Zr2Zn3Ga3 (space group Pmmm), Tl substituting for Ga (next to 2 Ga, 6 Zn and 4 Zr), 1 in 12 | PET-MAD-S 1.6 (machine-learned potential) | energy of substitution 1.13 eV
V5RuGa2 (space group P-4m2), Nb_V (site 1 of 2), 1 out of 20 | HSE06 hybrid DFT | energy of substitution 0.31 eV